First-principles data

* Zr<sub>5</sub>NO<sub>2</sub>, (110) film, thickness: approx. 10 Å, indexing: ordered cell, substitution: S for outermost O: r2SCAN density of states within about 0.2 eV of the Fermi level 0.643 states/eV per atom
* MnCr<sub>2</sub>O<sub>8</sub> (space group P-3, no. 147), sheet, 1-layer: HSE06 (remark: doubtful: it includes the strain energy of another functional's geometry) formation energy -1.34 eV/atom
* InGaTe<sub>3</sub> (space group Cmc2<sub>1</sub>, no. 36): HSE06+D3(BJ) median energy of the optical transitions 3.960 eV
* Sr<sub>2</sub>PdIn<sub>2</sub>Sn<sub>4</sub> (space group I4/mmm, no. 139): SG4 density of states within about 0.2 eV of the Fermi level 0.539 states/eV per atom
* SrHg<sub>3</sub> (space group P6<sub>3</sub>/mmc, no. 194), substitutional Na impurity at the Sr site (Na<sub>Sr</sub>), 1 out of 6: r2SCAN+rVV10 (remark: doubtful: it includes the strain energy of another functional's geometry) substitution energy 1.03 eV
* AlB<sub>5</sub>N<sub>6</sub>(100) (space group C2, no. 5), slab thickness = 11.9 Å: HISS electron affinity 4.05 eV
* MgHf2Ga9 (space group P4/mmm), Ti substituting for Hf, 1 in 8: r2SCAN density of states within about 0.4 eV of the Fermi level 0.377 states/eV per atom
* In5Sn6 (space group C2/m): HISS calculated band gap 0.00 eV
* CaNbO<sub>4</sub>(110) (space group P-1, no. 2), slab thickness = 3.7 Å: TASK ionization potential 6.06 eV
* Hf<sub>3</sub>MnN (space group Cmcm, no. 63): optPBE-vdW density of states within about 0.4 eV of the Fermi level 0.859 states/eV per atom
* YZnGa<sub>5</sub> (space group P4/mmm, no. 123), substitutional Sn impurity at the Ga site (Sn<sub>Ga</sub>) (11-fold site), 1 out of 20: optPBE-vdW density of states within about 0.4 eV of the Fermi level 0.371 states/eV per atom
* SrTaF7 (space group P21/m), (010) surface, 14.4 Å film: LDA calculated band gap 5.29 eV